Computed values

[LDA] MnCo2Al (Fm-3m), (110) surface, 9.9 Å film: work function = 5.02 eV
[vdW-DF] Zr2TiAu(110) surface (P4/mmm, #123), film thickness 8.8 Å: work function = 3.28 eV
[rev-vdW-DF2] Fe3Pt2Pd(101) surface (P4/mmm, #123), film thickness 10.4 Å: work function = 4.85 eV
[PBEsol] ZrPtGe (Pnma), (010) surface, 4.0 Å film: work function = 4.46 eV
[r2SCAN] CoNi3(11-20) surface (P-6m2, #187), film thickness 6.1 Å: work function = 4.43 eV
[HSE06] Hf3Nb2C3N2, (110) thin film, approximately 9 Å thick, indexed in the ordered unit cell, with Ge on the outermost C sites: work function = 4.44 eV
[HSE06] Ta6Ru5Rh, (100) film, about 12 Å thick ({110} on the underlying tetragonal axes), with Mn for the outermost Ru (remark: doubtful): work function = 4.35 eV
[r²SCAN+SOC] HfTiBi (Pnma), (001) surface, 9.1 Å film: work function = 3.98 eV
[TM] HfPdCuIn(110) surface (F-43m, #216), film thickness 9.1 Å: work function = 4.30 eV
[r2SCAN] B2 RhGa (Pm-3m), (110) surface, 6.4 Å film: work function = 4.81 eV
[r2SCAN] Nb2V2CN3(11-20) surface (P3m1, #156), film thickness 4.3 Å: work function = 3.88 eV
[EV93] La6Te3SeS2(010) surface (C2/m, #12), film thickness 12.9 Å: work function = 2.14 eV
[PBEsol] PbSn5Te6(010) surface (C2/m, #12), film thickness 6.7 Å: work function = 4.44 eV
[r2SCAN] Sr2Bi3(001) surface (Pnna, #52), film thickness 6.6 Å: work function = 3.58 eV
[PBEsol] NiCuSn6(11-20) surface (R-3, #148), film thickness 9.3 Å: work function = 4.32 eV
[HSE06] Pt2AgB(100) surface (P21/m, #11), film thickness 11.2 Å: work function = 4.98 eV
[r²SCAN+SOC] In3Te (R-3m), (11-20) surface, 8.2 Å film: work function = 4.00 eV
[HSE06] BaZn2Al(11-20) surface (R-3m, #166), film thickness 4.4 Å: work function = 3.30 eV
[r²SCAN+rVV10] V3CoNi2Si3(11-20) surface (P3m1, #156), film thickness 7.4 Å: work function = 4.26 eV
[r2SCAN] CrRh2Te4(001) surface (C2/m, #12), film thickness 17.8 Å: work function = 4.88 eV
[PBEsol] LiCeCu2P2 (P-3m1), (11-20) surface, 7.9 Å film: work function = 3.39 eV
[r2SCAN] Ca4PtAu(101) surface (P4/mmm, #123), film thickness 8.1 Å: work function = 2.75 eV
[HISS] LaRuGe(100) surface (P4/nmm, #129), film thickness 8.6 Å: work function = 3.33 eV
[LDA] ScMo2Al4 (I4/mmm), (101) surface, 4.1 Å film: work function = 4.68 eV
[HSE12s] Cr4Ru(100) surface (I4/m, #87), film thickness 9.6 Å: work function = 4.21 eV
[HSE06] Sr3PdCu, (010) thin film, approximately 8 Å thick, indexed in the ordered unit cell, with Na on the outermost Sr sites (remark: doubtful: this k-mesh is coarse for a metal): work function = 3.05 eV
[HSEsol] GdGa2(10-11) surface (P6/mmm, #191), film thickness 10.8 Å: work function = 4.02 eV
[r2SCAN] TiMo3(010) surface (Cmmm, #65), film thickness 9.0 Å: work function = 4.61 eV
[r2SCAN] Pd8GaGe2 (Immm), (001) surface, 11.6 Å film: work function = 4.84 eV
[HSE06] ZrCuSi(001) surface (Pnma, #62), film thickness 14.4 Å: work function = 3.28 eV
[LDA] Pt2AgZn2, (100) thin film, ~7 Å thick, indexed on the ordered crystal's axes: work function = 5.02 eV
[HSE06] TaWAu(100) surface (P4/nmm, #129), film thickness 4.9 Å (remark: doubtful): work function = 4.05 eV